Computed values

Crystal, Symmetry, Case, Theory, Remark, Result
CdSO4·H2O, P21/c, Ag replacing Cd, DD-RSH-CAM, -, transition level above valence band (+1/0) 1.28 eV; transition level below conduction band (+1/0) 7.04 eV; transition level above valence band (0/-1) 3.59 eV; transition level below conduction band (0/-1) 4.73 eV
Ag2MgSiSe3S, Cm, "missing Se atom, 2a site at (0.66, 0, 0.25)", r2SCAN with HSE06 band edges, -, transition level above valence band (+2/0) 0.45 eV; transition level below conduction band (+2/0) 1.46 eV; transition level above valence band (0/-1) 1.44 eV; transition level below conduction band (0/-1) 0.47 eV
4H-silicon carbide, -, O interstitial, HSE06, -, transition level above valence band (+1/0) 0.37 eV; transition level below conduction band (+1/0) 2.77 eV; transition level above valence band (0/-2) 2.49 eV; transition level below conduction band (0/-2) 0.65 eV
Cd3BeTe4, I-42m, "Ni replacing Cd, 2a site at (0, 0, 0)", HSE06, -, transition level above valence band (0/-1) 1.05 eV; transition level below conduction band (0/-1) 1.02 eV
akimotoite (MgSiO3), R-3, interstitial O, HSE06, further charges may be stable, transition level above valence band (+1/0) 1.29 eV; transition level below conduction band (+1/0) 6.85 eV; transition level above valence band (0/-2) 4.86 eV; transition level below conduction band (0/-2) 3.27 eV
Sc2(CN2)3 (scandium carbodiimide), R-3c, Li interstitial, r2SCAN with HSE06 band edges, further charges may be stable, transition level above valence band (+1/0) 4.06 eV; transition level below conduction band (+1/0) 0.61 eV
ordered ZnTe0.5Se0.5, R3m, missing Se atom, DD-RSH-CAM, -, transition level above valence band (+2/0) 0.84 eV; transition level below conduction band (+2/0) 1.16 eV
ordered Hf0.5Zr0.5O2, Pc, "H interstitial complexed with F replacing O, ordered alloy structure", HSE06, -, transition level above valence band (+2/0) 3.81 eV; transition level below conduction band (+2/0) 1.78 eV; transition level above valence band (0/-2) 5.06 eV; transition level below conduction band (0/-2) 0.52 eV